Calculated properties

At the HSE06 hybrid DFT level, WRu$_{2}$Ni (I4/mmm, #139) shows a formation energy of 0.1 eV/atom.
According to optB88-vdW, ZrRuNiZn (F-43m) has a formation energy of -0.4 eV/atom.
According to PET-OMAD-S (machine-learned potential), Li3BiS4 (I-42m) has a formation energy of -0.7 eV/atom.
According to HSE06 hybrid DFT, HfPdGa$_{2}$ (P4/mmm, #123) has a formation energy of -0.6 eV/atom.
At the r2SCAN-L level, RuSF (P3m1) (remark: doubtful: it includes the strain energy of another functional's geometry) shows a formation energy of -1.0 eV/atom.
At the r2SCAN+D3(BJ) level, MgTl$_{2}$Se$_{4}$ (R$\bar{3}$m, #166) shows a formation energy of -0.6 eV/atom.
According to DFT-LDA, Y2SSe2 (R-3m) has a formation energy of -2.0 eV/atom.
According to DFT (PBEsol), RbInSe (Cmcm) has a formation energy of -0.8 eV/atom.
According to HSE06 hybrid DFT, MgZr$_{2}$Zn (P4mm, #99) has a formation energy of -0.1 eV/atom.
At the DFT-LDA level, MgZn$_{4}$S$_{4}$Se (R3m, #160) shows a formation energy of -1.0 eV/atom.
According to DFT (PBEsol), Na4GaBr5 (I4/m) has a formation energy of -1.5 eV/atom.
According to HSE06 hybrid DFT, LaFeSi$_{3}$ (I4mm, #107) has a formation energy of -0.3 eV/atom.